| formula | symmetry | case | theory | remark | result |
|---|---|---|---|---|---|
| trigonal PtSi5C5Sn | P3m1 | +1.6% uniaxial strain along [1-100] | GGA-PBEsol | - | average DOS within approximately ±0.4 eV of the Fermi level 0.127 states/eV per atom; E_strain 2.736 meV atom⁻¹; applied uniaxial stress (σ > 0 for tension) 4.518 GPa |
| TaMo3S5Se3 | Pm | +1.5% uniaxial strain along [001] | r²SCAN | - | average DOS within approximately ±0.4 eV of the Fermi level 0.217 states/eV per atom |
| orthorhombic Pd3NiSi8 (palladium nickel silicide) | Cmmm | - | GGA-PBEsol | - | average DOS within approximately ±0.4 eV of the Fermi level 0.316 states/eV per atom |
| rutile vanadium(IV) oxide | P4_2/mnm | no spin | GGA-PBE | - | average DOS within approximately ±0.4 eV of the Fermi level 0.801 states/eV per atom; total energy referenced to the ferromagnetically initialised calculation 82.37 meV per V atom |
| Hf3Ta2Se8Te2 | P3m1 | - | GGA-PBE | - | average DOS within approximately ±0.4 eV of the Fermi level 0.373 states/eV per atom |
| TiTa2NbO8 | Cmmm | at 4 GPa | r²SCAN | - | average DOS within approximately ±0.4 eV of the Fermi level 0.513 states/eV per atom |
| WReS2Te2 | Pm | - | DFT-LDA | - | average DOS within approximately ±0.4 eV of the Fermi level 0.373 states/eV per atom |
| hexagonal V4C3Si | P6_3/mmc | on the lattice of Nb4C3Si | GGA-PBE | - | average DOS within approximately ±0.4 eV of the Fermi level 0.833 states/eV per atom |
| pyrite-type PdS2 | Pa-3 | - | GGA-PBE | - | average DOS within approximately ±0.4 eV of the Fermi level 0.596 states/eV per atom |
| Ni3B | Pnma | at 6 GPa | optB88-vdW | - | average DOS within approximately ±0.4 eV of the Fermi level 0.884 states/eV per atom |
| trigonal SnW2MoS8 (tin tungsten molybdenum sulfide) | P3m1 | - | LDA (VWN) | - | average DOS within approximately ±0.4 eV of the Fermi level 0.083 states/eV per atom |
| orthorhombic Ta2Mo2GeSi7 | Imm2 | - | r2SCAN+rVV10 | - | average DOS within approximately ±0.4 eV of the Fermi level 0.269 states/eV per atom |
| monoclinic TiV2NbO8 (titanium vanadium niobium oxide) | Pm | +4.5% shear strain between [010] and [100] | GGA-PBE | - | average DOS within approximately ±0.4 eV of the Fermi level 0.307 states/eV per atom; spin polarization near the Fermi level 60.25 %; largest single-site spin moment (m_max) 1.297 μB; E_strain 2.256 meV atom⁻¹; τ 0.985 GPa |
| orthorhombic Re2MoO9 (rhenium molybdenum oxide) | Cmmm | - | GGA-PBEsol | doubtful | average DOS within approximately ±0.4 eV of the Fermi level 0.309 states/eV per atom |
| trigonal Pb2Ge5Si5 | P3m1 | - | GGA-PBE | - | average DOS within approximately ±0.4 eV of the Fermi level 0.106 states/eV per atom |
| TaVN2 | P3m1 | - | DFT-LDA | - | average DOS within approximately ±0.4 eV of the Fermi level 0.563 states/eV per atom |